First-principles data

[DFT-PBEsol] monoclinic O8 Ti3 Zr1 in Pm, uniaxial strain ∥ [100]: +1%: longest distance from Zr to its first shell of neighbours = 2.136 Å, mean transverse strain = -0.284 %
[DFT-PBEsol] orthorhombic Co5 Fe2 Mn1 Pt4 in Pmmm: density of states within about 0.4 eV of the Fermi level = 1.198 states/eV per atom, spin polarisation near the Fermi level = -16.84 %, largest spin moment on one atom = 3.012 μB
[GW (G0W0 from PBEsol)] rhombohedral Al2 Ga1 O6 Sc1 in R3: calculated smallest direct gap = 6.254 eV
[GFN1-xTB (tight binding)] trigonal C5 Si3 in P3m1, at a pressure of 2 GPa: volume = 9.8 Å³ per atom
[DFT-r2SCAN] Hg2STe in P-4m2, -1% biaxial strain in the (001) plane: volume = 30.4 Å³ per atom
[MACE-MPA-0 (machine-learned potential)] MnFeCo3Pd3 in P4mm, -0.8% biaxial strain in the (001) plane: volume = 13.3 Å³ per atom
[DFT-r2SCAN] monoclinic Hf2 Si4 Ti1 Zr1 in Pm, (001) in-plane biaxial strain of +4.5%, no out-of-plane cell relaxation: density of states within about 0.2 eV of the Fermi level = 0.276 states/eV per atom, energy relative to the unstrained cell = 69.44 meV/atom, mean in-plane stress, positive in tension = 13.54 GPa
[optB86b-vdW] cubic Cu1 Zn1 in Pm-3m, fixed AuZn cell (remark: without LO-TO splitting): highest zone-center phonon = 106 cm⁻¹